Computed values

According to r2SCAN, Ca6S5Se (C2/m) (at 600 K) has a median free path of the heat carriers of 24 nm, a v_median of heat-carrying phonons of 3.2 km s⁻¹ and a median lifetime of heat-carrying phonons of 7.3 ps.
According to r2SCAN, ordered Mg0.75Zn0.25O (P4/mmm) (at 300 K) has a median free path of the heat carriers of 68 nm, a v_median of heat-carrying phonons of 5.0 km s⁻¹ and a median lifetime of heat-carrying phonons of 15 ps.
According to r2SCAN, BaPd(PO4)2 (R-3) (at 300 K) has a median free path of the heat carriers of 27 nm, a v_median of heat-carrying phonons of 2.7 km s⁻¹ and a median lifetime of heat-carrying phonons of 8.2 ps.
According to r2SCAN+rVV10, InGeS3 (P-31m) (at 300 K) has a median free path of the heat carriers of 63 nm, a v_median of heat-carrying phonons of 2.8 km s⁻¹ and a median lifetime of heat-carrying phonons of 19 ps.
According to r2SCAN, B6Dy4O15 (C2/c) (at 300 K) has a median free path of the heat carriers of 33 nm, a v_median of heat-carrying phonons of 2.9 km s⁻¹ and a median lifetime of heat-carrying phonons of 12 ps.
At the r2SCAN level, cobalt thiogallate (CoGa2S4) (I-42m) (at 600 K) shows a median free path of the heat carriers of 67 nm, a v_median of heat-carrying phonons of 2.7 km s⁻¹ and a median lifetime of heat-carrying phonons of 18 ps.
At the r2SCAN+rVV10 level, Rb3Sc3Te8Th (R-3m) (at 300 K) shows a median free path of the heat carriers of 16 nm, a v_median of heat-carrying phonons of 1.5 km s⁻¹ and a median lifetime of heat-carrying phonons of 12 ps.
At the r2SCAN+U level, Cl8Mn3Na2 (R-3m) (at 300 K) shows a median free path of the heat carriers of 13 nm, a v_median of heat-carrying phonons of 2.2 km s⁻¹ and a median lifetime of heat-carrying phonons of 5.6 ps.
According to r2SCAN+rVV10, Ba6S8Zr (Fm-3m) (at 600 K) has a median free path of the heat carriers of 39 nm, a v_median of heat-carrying phonons of 2.1 km s⁻¹ and a median lifetime of heat-carrying phonons of 12 ps.
According to r2SCAN+rVV10, ordered BaSe0.75S0.25 (R-3m) (at 600 K) has a median free path of the heat carriers of 14 nm, a v_median of heat-carrying phonons of 1.8 km s⁻¹ and a median lifetime of heat-carrying phonons of 8.4 ps.
According to r2SCAN, ZnGeO3 (Pnma) (at 600 K) has a median free path of the heat carriers of 8.9 nm, a v_median of heat-carrying phonons of 3.5 km s⁻¹ and a median lifetime of heat-carrying phonons of 2.5 ps.
According to r2SCAN, M'-YTaO4 (P2/c) (at 600 K) has a median free path of the heat carriers of 8.6 nm, a v_median of heat-carrying phonons of 2.9 km s⁻¹ and a median lifetime of heat-carrying phonons of 2.9 ps.
At the r2SCAN level, orthorhombic lanthanum scandate (Pnma) (at 600 K) shows a median free path of the heat carriers of 31 nm, a v_median of heat-carrying phonons of 3.2 km s⁻¹ and a median lifetime of heat-carrying phonons of 8.3 ps.
According to r2SCAN+rVV10, Al2S2Se2Sr (Cccm) (at 600 K) has a median free path of the heat carriers of 11 nm, a v_median of heat-carrying phonons of 2.3 km s⁻¹ and a median lifetime of heat-carrying phonons of 4.7 ps.
According to r2SCAN, GaGe2NaO6 clinopyroxene (at 600 K) has a median free path of the heat carriers of 7.2 nm, a v_median of heat-carrying phonons of 3.2 km s⁻¹ and a median lifetime of heat-carrying phonons of 2.1 ps.
At the r2SCAN+U level, CrO6SnV (P42nm) (at 600 K) shows a median free path of the heat carriers of 11 nm, a v_median of heat-carrying phonons of 3.8 km s⁻¹ and a median lifetime of heat-carrying phonons of 2.4 ps.